Crystal  Symmetry  Case  Theory  Remark  Result
Ni3Zn3Sn2  Pmm2  -  GGA-PBE  -  D(E) averaged from about 0.2 eV below to about 0.2 eV above EF 0.447 states/eV per atom
MoCrS2Se2  P3m1  biaxial ε∥ = -1.2%, (0001) plane  HSE03  -  calculated lowest direct bandgap 0.972 eV
PdCo2Ni  P21/m  biaxial ε∥ = +2%, (100) plane  GGA-PBEsol  -  lattice parameter along the a axis 5.022 Å; lattice parameter b 2.620 Å; unit-cell parameter c 7.204 Å; crystallographic density Dx 9.912 g/cc; mean distance to the closest neighbouring atom 2.446 Å; smallest first-neighbour distance of nickel 2.486 Å
YSc2In2N5  P-1  -  GGA-PBE  doubtful  hole effective mass (harmonic mean over directions) 0.526 m_e